DFT results

crystal  symmetry  system  theory  remark  result  measured
SnPbSeTe  R3m  -  HSE  -  theoretical smallest direct gap 0.433 eV  -
CClN  Pmmn, orthorhombic  using the CBrN cell parameters  r2SCANh  -  theoretical smallest direct gap 7.244 eV  -
PdS6Br2  P-1, triclinic  under uniaxial strain of -1% in the [001] direction  TASK  -  theoretical smallest direct gap 1.391 eV  -
SbSeBr  P63mc, hexagonal  -  HSE06+D3  -  theoretical smallest direct gap 1.541 eV; shear modulus (Hill average) 10.33 GPa; Young's modulus (Hill average) 26.27 GPa; elastic constant C11 58.69 GPa; elastic constant C12 21.34 GPa; elastic constant C13 6.83 GPa  -
ScGaN2  Cm, monoclinic  using the ScAlN2 cell parameters  B3LYP  -  theoretical smallest direct gap 2.400 eV  -
double perovskite Ca2LaNbO6  -  uniaxial [001] strain of +1%, laterally clamped  HSE  -  theoretical smallest direct gap 5.054 eV  -
Ge2Te5  C2/m, monoclinic  -  HSE  -  theoretical smallest direct gap 0.725 eV  -
C10H16N2O2  P-1, triclinic  under an applied pressure of 1 GPa  r2SCAN+D3(BJ)  -  theoretical smallest direct gap 3.313 eV  -
Zn7S3Se4  Imm2, orthorhombic  -  r²SCAN  -  theoretical smallest direct gap 1.979 eV  -
MoH3F3  R3m, rhombohedral  under an applied pressure of 12 GPa  rMS-RPBEl  -  theoretical smallest direct gap 3.568 eV  -
C8H8BrNO2  P21, monoclinic  +4.5% shear deformation between [100] and [010]  DD-r2SCANH  -  theoretical smallest direct gap 5.099 eV  -
CH3F2NOS  P-1, triclinic  under an applied pressure of 2 GPa  HSE06+D3(BJ)  -  theoretical smallest direct gap 6.937 eV  -
InGa2BSb4  P-4m2, tetragonal  -  LAK  doubtful: the gap is so narrow that the bands may be crossed or inverted  theoretical smallest direct gap 0.065 eV  -
MgGaInSe2STe  P1  -  r2SCAN0  -  theoretical smallest direct gap 3.168 eV  -
TiSSe  I212121, orthorhombic  under uniaxial strain of +1% in the [010] direction  HSE  -  theoretical smallest direct gap 2.206 eV  -
epsilon-In2S3  -  +5.4% shear deformation between [11-20] and [1-100]  DD-RSH-CAM  -  theoretical smallest direct gap 1.606 eV  unstrained In2S3 (β, I41/amd): smallest direct gap = 2.0 eV (300 K, optical)